Q: What does HISS+SOC give for IrO2 (P42/mnm) (+2% uniaxial strain along [100])?
A: The electronic density of states near the Fermi level (within about 0.2 eV) is 0.166 states/eV per atom, the elastic strain energy is 1.782 meV per atom and the uniaxial tensile stress (negative in compression) is 2.841 GPa.

Task: estimate the LDA result for Zr4AgZn (P4/mmm).
Answer: electronic density of states near the Fermi level (within about 0.2 eV) 0.865 states/eV per atom

Task: estimate the rSCAN result for LaPtAs (P-6m2).
Answer: electronic density of states near the Fermi level (within about 0.2 eV) 0.319 states/eV per atom and mean carrier speed at the Fermi energy 3.470 10⁵ m/s

Task: estimate the OFR2 result for Ta4Re (R-3m).
Answer: electronic density of states near the Fermi level (within about 0.2 eV) 0.870 states/eV per atom

Q: What does rVV10 give for HfMoS3Te (P3m1) (at 4 GPa)?
A: The electronic density of states near the Fermi level (within about 0.2 eV) is 0.670 states/eV per atom.

Task: estimate the LDA result for V2B3 (Cmcm) (+1% uniaxial strain along [100]).
Answer: electronic density of states near the Fermi level (within about 0.2 eV) 0.404 states/eV per atom

Task: estimate the GGA-PBEsol result for Mo2RuRh3Si2 (I4mm) (-1.6% uniaxial strain along [110]).
Answer: electronic density of states near the Fermi level (within about 0.2 eV) 0.459 states/eV per atom, elastic strain energy 4.856 meV per atom and uniaxial tensile stress (negative in compression) -7.689 GPa

Q: What does HSEsol give for HfV2WN4 (Pmm2)?
A: The electronic density of states near the Fermi level (within about 0.2 eV) is 0.134 states/eV per atom.

Q: What does rev-vdW-DF2 give for BaGa (Imma)?
A: The electronic density of states near the Fermi level (within about 0.2 eV) is 0.697 states/eV per atom and the mean carrier speed at the Fermi energy is 4.218 10⁵ m/s.

Q: What does GGA-PBEsol give for Hf2SiO (P6_3/mmc) (+1% biaxial strain in the (0001) plane)?
A: The electronic density of states near the Fermi level (within about 0.2 eV) is 0.301 states/eV per atom, the elastic strain energy is 1.863 meV per atom and the avg. in-plane stress (+ = tension) is 1.966 GPa.

Task: estimate the HSEsol result for Lu3Zn2Ga (P4/mmm).
Answer: electronic density of states near the Fermi level (within about 0.2 eV) 0.468 states/eV per atom

Q: What does r²SCAN give for Zr4AlC2P (P-6m2)?
A: The electronic density of states near the Fermi level (within about 0.2 eV) is 0.399 states/eV per atom.

Task: estimate the HSE06 result for Cd3GeN (Pm-3m).
Answer: electronic density of states near the Fermi level (within about 0.2 eV) 0.386 states/eV per atom

Task: estimate the r²SCAN+rVV10 result for Ti2Ge (P4/nmm).
Answer: electronic density of states near the Fermi level (within about 0.2 eV) 0.836 states/eV per atom

Task: estimate the HLE17 result for Pb4GeSn3 (Amm2).
Answer: electronic density of states near the Fermi level (within about 0.2 eV) 0.206 states/eV per atom

Task: estimate the BEEF-vdW result for HfAlC2 (P4/mmm).
Answer: electronic density of states near the Fermi level (within about 0.2 eV) 0.607 states/eV per atom and mean carrier speed at the Fermi energy 4.395 10⁵ m/s